Formula, Space group, System, Method, Result
(112̄0) Hf₂AlC MAX phase surface, "P6₃/mmc, hexagonal", 8.1 Å thick, HSE12, density of states within about 0.2 eV of the Fermi level 0.442 states/eV per atom
FeCo₂B, -, "(010) slab, ca. 10 Å thick", HSEsol, density of states within about 0.2 eV of the Fermi level 0.190 states/eV per atom; spin polarisation near the Fermi level 17.73 %; largest spin moment on one atom 3.096 μB
Zr₂TiCu, "P4/mmm, tetragonal", -, PBEsol+SOC, density of states within about 0.2 eV of the Fermi level 0.811 states/eV per atom; mean Fermi velocity 2.755 10⁵ m/s
(100) Pd₅Au surface, "C2/m, monoclinic", 6.8 Å thick, r2SCAN meta-GGA, density of states within about 0.2 eV of the Fermi level 1.983 states/eV per atom
(100) TiSiSb surface, "P4/nmm, tetragonal", 10.8 Å thick, DFT (PBEsol), density of states within about 0.2 eV of the Fermi level 0.652 states/eV per atom
RuPt, "R3̄m, rhombohedral", -, r2SCAN+rVV10, density of states within about 0.2 eV of the Fermi level 1.350 states/eV per atom; mean Fermi velocity 4.477 10⁵ m/s
(110) L21 Ni₂CuSb surface, -, 8.3 Å thick, DFT (PBEsol), density of states within about 0.2 eV of the Fermi level 0.709 states/eV per atom
Hf₂PdGe₂, "P4/mbm, tetragonal", -, mBEEF, density of states within about 0.2 eV of the Fermi level 0.377 states/eV per atom